{"compound": "YFe2GeP", "space_group": "I4mm", "method": "r2SCAN", "lattice constant a [Å]": 3.901, "lattice constant c [Å]": 9.649, "density [g/cm³]": 6.881, "mean distance to the nearest neighbour [Å]": 2.375, "shortest distance from Y to its first shell of neighbours [Å]": 3.017, "longest distance from Y to its first shell of neighbours [Å]": 3.901}